- Mg₂Hg₄MnZnTe₈ [I-42m]: PBEsol magnetic moment per atom 0.3 μB per atom
- Fe₃Al₄ [I4/mmm]: r²SCAN magnetic moment per atom 0.5 μB per atom
- ZrIr₂Si, film with its surfaces parallel to the (001) planes, film thickness ~10 Å, plane indexed on the ordered lattice, Co replacing the outermost Ir atoms: PBEsol magnetic moment per atom 0.1 μB per atom
- RhCo₂Pt [I-4m2]: r²SCAN-L magnetic moment per atom 1.2 μB per atom
- NiTi₂O₅ [Cmcm], (001) face, t_film = 14.8 Å: r²SCAN+rVV10 magnetic moment per atom 0.2 μB per atom
- Zr6FeCo5 [Cmmm], (010) surface, 20.0 Å film: BEEF-vdW magnetic moment per atom 0.3 μB per atom
- Rh2Ni3 [Immm], (001) surface, 19.2 Å film: SOGGA magnetic moment per atom 0.7 μB per atom
- BaSr₂RhO₅ [Immm], (100) face, t_film = 3.8 Å: HSEsol magnetic moment per atom 0.1 μB per atom
- CaScTaIr₂, film with its surfaces parallel to the (100) planes, ≈9 Å thick, Ir → Rh substitution at the outermost Ir sites: r²SCAN magnetic moment per atom 0.1 μB per atom
- VPtS2Se2 [C2/m], sheet, 1 layer: rVV10 magnetic moment per atom 0.2 μB per atom
- CrSeI [P21/m]: TM magnetic moment per atom 1.0 μB per atom
- L12 Fe₃Ge, (111) face, t_film = 4.2 Å: PBEsol magnetic moment per atom 1.7 μB per atom
- CoAu3Ni3 [Imm2]: HSE06 magnetic moment per atom 0.7 μB per atom
- Ni3Cu [C2/m], (010) surface, 4.9 Å film: r²SCAN magnetic moment per atom 0.5 μB per atom
- AmP [Fm-3m], (001) surface, 11.3 Å film: r²SCAN magnetic moment per atom 3.0 μB per atom
- W₂Co₃Ni₃ [R32], (10-10) face, t_film = 5.8 Å: PBEsol magnetic moment per atom 0.1 μB per atom
- Sc3Mn2IrSn2Ge [Pm]: N12 magnetic moment per atom 0.6 μB per atom
- AgCuF6 [R-3]: vdW-DF-C09 (remark: doubtful: a missing or small moment may come from starting with too little spin, or none) magnetic moment per atom 0.0 μB per atom
- Mn₂Fe₂Pd₃Ni [F222]: HSE06 magnetic moment per atom 2.1 μB per atom
- ScVO3 [Pnma], (001) surface, 7.5 Å film: PBEsol magnetic moment per atom 0.4 μB per atom
- Cu₃GeO₄ [Pmn2₁], (110) face, t_film = 8.3 Å: HSE12 magnetic moment per atom 0.1 μB per atom
- Co₄Zn [I4/m], (100) face, t_film = 8.3 Å: HSE06 (remark: doubtful: the cells may be in different spin or electronic states, so their differences needn't come from the stated change) magnetic moment per atom 1.5 μB per atom
- MnFeGe [Pnma], (001) face, t_film = 11.2 Å: HISS magnetic moment per atom 2.1 μB per atom
- KNa₂NiO₂ [I4/mmm]: PBEsol magnetic moment per atom 0.2 μB per atom